Calculated properties

LDA predicts that the (0001) surface of hexagonal WSi2 (space group P6222) (8.9 Å film) (remark: doubtful: it includes the strain energy of another functional's geometry) has an E_surf of 2.37 J m-2.
PBE predicts that the (11-20) surface of HfTiN2 (space group P-6m2) (6.1 Å film) (remark: doubtful: it includes the strain energy of another functional's geometry) has an E_surf of 2.64 J m-2.
LDA predicts that B1 yttrium bismuthide (110) (6.6 Å thick layer) (remark: doubtful: it includes the strain energy of another functional's geometry) has an E_surf of 1.21 J m-2.
r2SCAN gives the (010) surface of TlTaS3 (space group Pnma) (3.5 Å film) an E_surf of 0.24 J m-2.
PET-MAD-S 1.6 (machine-learned potential) predicts that In3PAs2 (11-20) (space group No. 156) (4.3 Å thick layer) has an E_surf of 0.51 J m-2.
PET-OMat-S (machine-learned potential) predicts that ordered Na0.5Li0.5Ga4 (010) (space group No. 12) (8.4 Å thick layer) has an E_surf of 0.50 J m-2.
As measured, In (I4/mmm) has a mean surface energy of 0.63 J/m² (generally measured just below the melting point). r2SCAN+D3(BJ) predicts that indium (10-11) (space group No. 166) (8.6 Å thick layer) (remark: doubtful: it includes the strain energy of another functional's geometry) has an E_surf of 0.46 J m-2.
rigid-ion Morse (force field) gives ordered Mg0.5Zn0.5O (100) (space group No. 31) (6.6 Å thick layer) an E_surf of 1.27 J m-2.
BLYP predicts that HfNbO4 (001) (space group No. 14) (5.3 Å thick layer) (remark: doubtful: it includes the strain energy of another functional's geometry) has an E_surf of 1.00 J m-2.
PET-OMAD-S (machine-learned potential) gives ordered HgS0.5Se0.5 (010) (space group No. 8) (10.6 Å thick layer) an E_surf of 0.16 J m-2.
MACE-MPA-0+D3(BJ) (machine-learned potential) gives Li3Ga2AlO6 (010) (space group No. 12) (13.0 Å thick layer) an E_surf of 1.99 J m-2.
rev-vdW-DF2 predicts that Ta2NbSi6 (001) (space group No. 21) (13.1 Å thick layer) (remark: doubtful: it includes the strain energy of another functional's geometry) has an E_surf of 2.67 J m-2.
PET-OMat-S (machine-learned potential) predicts that the (010) surface of PtPdSi2 (space group Pmn21) (11.1 Å film) has an E_surf of 1.37 J m-2.
MACE-MPA-0 (machine-learned potential) gives rutile vanadium dioxide (100) (space group No. 136) (9.1 Å thick layer) an E_surf of 0.78 J m-2.
PBE+D3(BJ) gives antifluorite magnesium stannide (110) (11.9 Å thick layer) (remark: doubtful: it includes the strain energy of another functional's geometry) an E_surf of 0.84 J m-2.
SevenNet-l3i5 (machine-learned potential) gives CsCl-type PdIn (110) (9.2 Å thick layer) an E_surf of 0.52 J m-2.